Computed values

DFT-PBEsol run on BaAg2TiSe4 (I222), (001) surface, 4.2 Å film finished: IP = 5.64 eV
r2SCAN+D3(BJ) run on 1T-titanium(IV) selenide finished: ΔE_f = -1.31 eV/atom
PET-OMat-S (machine-learned potential) run on face-centered cubic gold(1 1 0) surface, 17.3 Å film finished: E_surf = 0.84 J m⁻²; vs measured: Au (fcc, Fm-3m): mean surface energy 1.4 J/m²
DFT-r2SCAN run on GaB2As3 (P3m1, #156), Si substitutional on Ga (SiGa) (site 2 of 2), 25% Si finished: N(E) within ~0.4 eV of E_F = 0.168 states/eV per atom
PET-OMat-S (machine-learned potential) run on VCoB2 (I-4m2, #119) finished: ΔE_f = -0.59 eV/atom
DFT-HSE06 run on CoNiTi2O6 (R3, #146) (remark: not the ground state) finished: net spin moment = 0.50 Bohr magnetons per atom
HSE06@PBE run on β-trisilicon tetranitride(0001) surface (P63/m, #176), 4.4 Å film finished: calculated energy band gap = 2.66 eV; vs measured: bulk Si3N4 (amorphous): band gap 5.0 eV (approximate value)
EAM (force field) run on Co2Cu (I4/mmm), (110) surface, 5.4 Å film finished: E_surf = 1.90 J m⁻²